Calculated properties

Crystal; Space group; System; Method; Volume [Å³/atom]
orthorhombic Lu2Pd5B4; Fmmm; -; r2SCAN meta-GGA; 13
V2NbGa2; P4/mbm; -0.8% uniaxial strain along [110]; DFT (PBEsol); 15
rhombohedral In3GaBP5; R3m; -; r2SCAN meta-GGA; 22
In4NPSb2; R3m; -; r2SCAN meta-GGA; 27
trigonal MgHg3SeTe3; P3m1; -; HSE06 hybrid DFT; 33
tetragonal TiCoAgAl; I-4m2; -; DFT (PBEsol); 14
rhombohedral CGa4Br6O; R3m; at 1 gigapascals; vdW-DF3-opt2; 27
tetragonal MgC2; P4_2/mnm; ε_biax = -0.8% in the (001) plane; DFT-LDA; 12
RhBiSe; P213; at 3 GPa; DFT (PBEsol); 20
TiMo7; P4/mmm; -; DFT (PBEsol); 15
tetragonal CrGeAl2; I4/mmm; -; WC; 14
CS2; P42/mnm; at 4 GPa; r²SCAN+rVV10; 20
rhombohedral Ga5Al2P3Sb4; R3m; -; SevenNet-0 (machine-learned potential); 26
monoclinic ZnGa2SeTe3; C2; -; DFT (PBEsol); 28
orthorhombic Co5NiAl6; Cmmm; -; PET-OMat-S (machine-learned potential); 12
VSnO2; R-3m; -; r2SCAN meta-GGA; 14